Simulation summary

We ran rev-vdW-DF2 on atomic F on the Ru/Si-terminated CsCl-type RuSi(110) surface (least tightly bound of 7 adsorbed F per cell (9.6 per nm²), on its energetically most favorable site, with the others kept on the surface) (remark: metastable, as a structure with another adatom moved lies lower) and found that its height of F above the clean surface's top atoms is 1.75 Å, its distance from F to the nearest Si is 1.67 Å, its distance from F to the nearest other F of the layer is 2.40 Å and its Bader charge of F is -0.79 e. We ran DD-PBE0 on HSE06 geometries on Ga(Al)-C(O) in corundum (Al2O3) (charge +1, spin 1/2, about C1 symmetry, nucleus: Al with 6 O at 1.81 to 2.00 Å, 2.93 Å from the atom with the most spin) (remark: this charge is never the stable one; the isotropic part lacks core polarization) and found that its isotropic ²⁷Al hyperfine coupling a is 13.1 MHz and its axial ²⁷Al hyperfine coupling b (A∥ = a + 2b) is 1.64 MHz. We ran transition-state theory with Eckart tunneling on PW6B95-D3(BJ)//ωB97X-D3(BJ) on the gas-phase protonolysis SiH2(N(CH3)2)(NH2) + NH3 → SiH(N(CH3)2)(NH2)2 + H2 (remark: the same calculation in ωB97M-V missed its lab check on rates) and found that its log10 of the rate constant in cm³ molecule⁻¹ s⁻¹ (100 °C, high-pressure limit) is -32.4, its log10 of the rate constant in cm³ molecule⁻¹ s⁻¹ (200 °C, high-pressure limit) is -28.8, its log10 of the rate constant in cm³ molecule⁻¹ s⁻¹ (300 °C, high-pressure limit) is -26.3 and its log10 of the rate constant in cm³ molecule⁻¹ s⁻¹ (400 °C, high-pressure limit) is -24.5. We ran r2SCAN+rVV10 on fluorinated anatase TiO2(001) (4.7 nm⁻² terminal F) after O→F exchange of 3.1 O nm⁻², 2 F per O (surface area of 1.28 nm² per cell) (remark: a rebuilt layer, which a real surface needn't reach) and found that its mean Bader charge before the modification (surface Ti bonded to 1 F of the added atoms) is 2.35 e, its mean Bader charge after the modification (surface Ti bonded to 1 F of the added atoms) is 2.38 e, its mean length of the intact back bonds to O before the modification (surface Ti bonded to 1 F of the added atoms) is 1.942 Å and its mean length of the intact back bonds to O after the modification (surface Ti bonded to 1 F of the added atoms) is 1.940 Å. When Ga on As's site near the interface of Al2O3 on cation-terminated In0.5Ga0.5As(001) (8.0 Å into the In0.5Ga0.5As from interface 1, the upper cation-terminated (001) face of In0.5Ga0.5As against Al2O3, at a site bonded to 2 Ga + 2 In, Fermi level at the VBM of In0.5Ga0.5As, against α-Ga and grey As) is calculated with HSE06 hybrid DFT (remark: one site in one model; a hybrid's energy for a metal is a doubtful reference; not checked against measurements), the formation energy (charge +2) is 2.72 eV, the formation energy (charge +1) is 2.38 eV, the formation energy (charge 0) is 2.29 eV, the formation energy (charge -1) is 2.74 eV and the formation energy (charge -2) is 3.52 eV. We ran rev-vdW-DF2 on CH3O adsorbed on Ir(111) already carrying 3.9 CO adsorbates per square nanometre (in-plane cell area 1.03 nm²) (remark: this method missed its lab check on clean surfaces) and found that its formation energy (against CH4(g), H2O(g) and H2(g)) is 1.26 eV and its change in adsorption energy from the clean surface (positive if weaker) is 0.14 eV. We ran harmonic transition-state theory on RPBE//rev-vdW-DF2 on the reaction MoCp(CO)2(NO)* → Mo(cyclo[CCHCHCHCH])(CO)2(NO)* + H* on Mo(110) precovered with 6.8 O per nm² (in-plane cell area 1.75 nm²) (remark: the barrier may be too high, as the path starts above the reactants' lowest state; may be too fast, as any rise to the separated fragments isn't counted) and found that its log10 of the reaction probability per collision from the gas (300 °C, if the layer doesn't block it) is -0.1. We ran ωB97M-V/SMD//B3LYP-D4 with no outer waters on the aqueous conversion of [Sc(C2O4)2(H2O)3]⁻ (pentagonal bipyramidal, singlet, ligand bound by 4 carboxyl O) to [Sc(C2O4)2(H2O)4]⁻ (dodecahedral, singlet, ligand bound by 4 carboxyl O) (balanced by liquid water; ligand, in any protonation state: oxalate) (remark: not checked against measurements) and found that its standard Gibbs energy change at 25 °C is 19.8 kJ/mol. We ran DD-r2SCAN on Zn on Ga's site next to Zn on Ga's site in wurtzite GaN (P63mc) (in its lowest form at each charge) (remark: the pair may not be bound; not checked against measurements) and found that its relaxation volume (charge -2, Fermi level at the valence band top) is 4.5 Å³, its relaxation volume (charge -2, Fermi level at the conduction band bottom) is -7.5 Å³, its slope of the formation energy with tensile biaxial strain in the (001) plane (charge -2, Fermi level at the valence band top) is -38 meV/%, its slope of the formation energy with tensile strain under uniaxial stress along [100] (charge -2, Fermi level at the valence band top, minimum over orientations) is -13 meV/% and its slope of the formation energy with tensile strain under uniaxial stress along [100] (charge -2, Fermi level at the valence band top, maximum over orientations) is -11 meV/%. When diffusion of the interstitial B along the Σ11 (113)[1-10] symmetric tilt grain boundary in fluorite CoSi2 is calculated with DFT (PBEsol) (remark: not checked against measurements), the migration barrier (along [1-10]) is 1.53 eV. We ran RPBE on r2SCAN geometries on Y on W's site in amorphous W39Si23N38 (mean over sites) (remark: not checked against measurements; a learned potential made the glass; some hops don't start from their lowest state; some hops differ from the host atom's; only 2 sites gave a value; sites were chosen for an easy hop of the host's atom) and found that its binding energy to a neighbouring W vacancy (positive if they attract) is -0.19 eV and its activation energy of the vacancy hop relative to W's own (barrier difference less binding) is -0.58 eV. When Ge at the Σ7 (0001) twist grain boundary in hcp Ru (substituting for Ru 3.2 Å from the boundary plane, one solute atom per 1.33 nm²) is calculated with r2SCAN meta-GGA (remark: this method missed its lab check), the segregation energy from a substitutional site in bulk Ru (negative if bound) is 0.11 eV. When gaseous Ni(OH)(hfac) (name: (hexafluoroacetylacetonato)(hydroxo)nickel) is calculated with ωB97X-D3(BJ), the zero-point energy is 2.214 eV. When Si3H8* dissociation into SiH3SiHSiH3* and H* on the Si-terminated (112) surface of tetragonal MoSi2 with 14.5 preadsorbed F atoms per nm² (in-plane cell area 1.24 nm²) is calculated with rev-vdW-DF2 (remark: this method missed its lab check on clean surfaces' barriers; the layer has a lower arrangement that the search missed; the surface itself rearranges; counts from the reactant's rearranged layer; may include a further rebuilding of the surface), the energy of the transition state relative to the gas-phase reactant is 0.67 eV and the energy of the transition state less that on the clean surface, both relative to the gas is 0.83 eV. We ran TASK on a near-interface V_P at the Al2O3/InP(001) interface, In-terminated (1.9 Å into the InP from interface 2, the lower cation-terminated (001) face of InP against Al2O3, at a site bonded to 4 In) (remark: one site in one model; the same calculation in HSE06 missed its lab check) and found that its effective correlation energy U (charge -2) is 0.10 eV. When an O atom (bonded to C; O-C 1.14 Å; one of 2 alike) of intact adsorbed dicobalt hexacarbonyl tert-butylacetylene on bare β-Si3N4 (0001) surface (θ = 0.67 nm⁻²) is calculated with r2SCAN ΔSCF on r2SCAN+rVV10 geometries (remark: its lab check passed, but had no case like this; the surface is metastable, as it has a lower form; partly dissociated, with a bond stretched by over 18%; at best metastable, as a reacted form is lower; a bond of the surface opens; less sure, as electrons probably drifted into a level that the hole pulls down), the core-level O 1s binding energy (from the vacuum level of the adsorbate-free surface, calibrated to one measured line) is 538.97 eV. We ran RPBE ΔSCF on r2SCAN+rVV10 geometries on a C atom (bonded to H, 2 C and Co, and to Si of the surface) of intact adsorbed CoCp(CO)2 on bare NiSi(010), in the setting Pnma, whose b is the shortest axis (coverage 0.89 per nm²) (remark: its lab check passed, but had no case like this; the thin slab distorts; the surface is metastable, as it has a lower form; partly dissociated, with a bond stretched by over 18%) and found that its core-level C 1s binding energy (from the Fermi level, calibrated to one measured line) is 283.97 eV. We ran DD-r2SCAN on As on Ga's site next to a vacancy of Ga in zinc-blende GaAs (F-43m) (net spin 2 μB at charge +1 and 1 μB at charge 0) (remark: the same atoms are lower as another defect; the spin is unsure; the carrier changes its orbital on the way; from an extrapolated curve; such barriers missed their lab check, and real ones can be far lower) and found that its Marcus capture barrier (electron capture at charge +1) is 2.24 eV, its classical capture barrier from the configuration-coordinate curves (hole capture at charge 0) is 0.00 eV and its Marcus capture barrier (hole capture at charge 0) is 0.00 eV. We ran r2SCAN+rVV10 on t-HfO2 (space group P42/nmc) co-doped with 6.25% Al and 6.25% Gd on cation sites plus 3.12% compensating V_O per O site (stress-free, Hf28Al2Gd2O62 SQS supercell, one configuration) (remark: not checked against measurements; the tetragonal cell is distorted, and is tetragonal only on average) and found that its shortest edge of the pseudocubic cell is 5.080 Å, its middle edge of the pseudocubic cell is 5.083 Å and its longest edge of the pseudocubic cell is 5.141 Å. When NO/α-cristobalite SiO2(101) with 4.9 F nm⁻² (0.61 intact molecules per nm²) is calculated with r2SCAN+rVV10 (remark: not checked against measurements), the adsorption energy (negative if bound) is -0.18 eV. We ran transition-state theory on r2SCAN+rVV10 on the reaction WCl5 → WCl4* + Cl* (dissociative adsorption) on pristine Ag(111) surface (A = 1.15 nm² per surface cell) (remark: this method missed its lab check on barriers) and found that its log10 of the rate constant of crossing the barrier in s⁻¹ (from the adsorbed state, 100 °C) is 7.4, its log10 of the rate constant of crossing the barrier in s⁻¹ (from the adsorbed state, 200 °C) is 8.5, its log10 of the rate constant of crossing the barrier in s⁻¹ (from the adsorbed state, 300 °C) is 9.2 and its log10 of the rate constant of crossing the barrier in s⁻¹ (from the adsorbed state, 400 °C) is 9.7. We ran HSE06 on r2SCAN geometries on an In atom (bonded to 6 O; 2.90 Å from the defect) at an O vacancy holding two H (charge +2; as one H on metal and a hydroxyl; the missing O was bonded to 2 In and 2 Zn; nearest metals Zn at 1.9 Å, In at 2.2 Å, In at 2.5 Å, Zn at 2.6 Å and Ga at 3.3 Å) in amorphous phase of In-Ga-Zn-O with 1:1:2 cation stoichiometry (remark: such values missed their lab check, which had only other elements; a learned potential made the glass) and found that its quadrupole coupling C_Q of ¹¹⁵In is 240 MHz. We ran RPBE ΔSCF on r2SCAN+rVV10 geometries on a C atom (in C2H5Zn; bonded to 2 H, C and Zn) of the adsorbed product of the step ZnEt2 → ZnEt* + Et* on bare, unpassivated (100) TiN (θ = 0.86 nm⁻²) (remark: not checked against measurements; the product may have lower forms) and found that its core-level C 1s binding-energy shift (relative to C bonded to 2 H, C and Zn in gaseous ZnEt2, after adding the adsorbate-free surface's work function) is -2.89 eV. When the reaction AlH(CH3)2Cl* → AlH(CH3)Cl* + CH3* on Al/Cu-terminated η2-CuAl(001) (axes b < c < a) is calculated with harmonic transition-state theory on rev-vdW-DF2 (remark: this method missed its lab check on barriers), the log10 of the forward rate constant in s⁻¹ (200 °C) is 9.3, the log10 of the forward rate constant in s⁻¹ (300 °C) is 9.6, the log10 of the forward rate constant in s⁻¹ (400 °C) is 9.9 and the log10 of the backward rate constant in s⁻¹ (300 °C, per site at unit coverages) is 6.6. We ran transition-state theory on RPBE with PBEsol's prefactor on isolated Bi(ads) at step B (triangular microfacet) of Rh(111) (remark: the same calculation in r2SCAN+rVV10 missed its lab check on barriers) and found that its rate per path of hopping along the step's foot (25 °C) is 5800 s⁻¹, its rate per path of hopping along the step's foot (100 °C) is 270000 s⁻¹, its rate per path of hopping along the step's foot (250 °C) is 2.2e+07 s⁻¹ and its rate per path of hopping along the step's foot (400 °C) is 2.5e+08 s⁻¹. When the ligand transfer F* + SiHCl(CH3)2 → H* + SiFCl(CH3)2, which hands H to a top Zn atom (originally bonded to 5 F) on (110) surface of ZnF2 (surface area of 1.65 nm² per cell) is calculated with r2SCAN+rVV10, the H-Zn distance at the transition state (a bond that the reaction forms) is 1.57 Å, the Si-F distance at the transition state (a bond that the reaction forms) is 1.72 Å, the Si-H distance at the transition state (a bond that the reaction breaks) is 2.10 Å, the F-Zn distance at the transition state (a bond that the reaction breaks) is 2.67 Å and the lower bound on the transition state's imaginary frequency is 106 cm-1. We ran LAK on r2SCAN geometries on an O atom (bonded to 3 Ga; 2.45 Å from the defect) at interstitial H (charge -1; as a hydroxyl; nearest metals Ga at 2.4 Å, Ga at 2.5 Å, Ga at 2.5 Å, Ga at 2.7 Å and Ga at 2.8 Å) in amorphous In-Ga oxide (In:Ga = 1:5) (remark: such values missed their lab check; a learned potential made the glass; metals trap two of the electrons, and in HSE06 such forms are almost never as stable as charge +1) and found that its quadrupole coupling C_Q of ¹⁷O is 5.30 MHz. When O interstitial (O_i) near the interface, m-HfO2(001) on a-SiO2 (in monoclinic HfO2, 0.1 Å from interface 1, bonded to 1 O in the +2 charge state and to 2 Si in the -2 charge state) is calculated with r2SCAN meta-GGA (remark: one site in one model; includes a wider rearrangement of the stack; the defect moves or rebonds away from this site; not converged with the cell's size; its depth differs with its charge; the same calculation in HSE06 missed its lab check), the effective correlation energy U (charge +1) is -1.46 eV, the effective correlation energy U (charge 0) is 0.72 eV and the effective correlation energy U (charge -1) is 0.19 eV. When the point defect Os(Zr) in baddeleyite (ZrO2) (charge -1, spin 1/2, about C1 symmetry, nucleus: Zr with 7 O at 2.06 to 2.26 Å, 3.19 Å from the atom with the most spin) is calculated with r2SCAN on HSE06 geometries (remark: hardly checked against measurements for such a metal; the isotropic part lacks core polarization; in a test radical the isotropic part was over 25% off the all-electron value), the axial ⁹¹Zr hyperfine coupling b (A∥ = a + 2b) is -0.58 MHz. When an ordered monolayer of the carboxylic acid C19H38O2 (R-COOH → RCOO* + ½ H2, R = octadecyl) on bare W(110) (4.72 molecules per nm², 1 per cell) is calculated with BEEF-vdW on rev-vdW-DF2 geometries (remark: not checked against measurements; a carboxylate has bent over, and binds through its carbon too), the reaction energy per molecule (from the uncoated surface and the gas, negative if favourable) is -2.79 eV. We ran LAK on r2SCAN geometries on an O atom (bonded to 2 Ga and 1 Zn; 3.01 Å from the defect) at an O vacancy (charge +2; the missing O was bonded to 1 In, 1 Ga and 2 Zn; nearest metals In at 2.2 Å, Zn at 2.3 Å, Ga at 2.5 Å, Zn at 2.6 Å and In at 3.6 Å) in amorphous In-Ga-Zn oxide (In:Ga:Zn = 3:2:1) (remark: such values missed their lab check; a learned potential made the glass; includes a lasting rearrangement of the glass) and found that its quadrupole coupling C_Q of ¹⁷O is 5.71 MHz. When a P atom (bonded to 3 H, and to Hf of the surface) of intact adsorbed PH3 on fluorinated monoclinic HfO2(-111) with a surface F density of 18.3 × 10¹⁴ cm⁻² (θ = 0.76 nm⁻²) is calculated with PBEsol ΔSCF on r2SCAN+rVV10 geometries (remark: not checked against measurements; the surface is metastable, as it has a lower form; a bond of the surface opens), the core-level P 2p3/2 binding-energy shift (relative to P bonded to 3 H in gaseous PH3) is 0.35 eV.